Simulation summary

Bi2RhSr in P4/nmm, no. 129 was studied in r2SCAN+rVV10 (remark: the magnetic order is undecided), where its min(E_non-FM) − E_FM equals 0.0 meV per magnetic atom.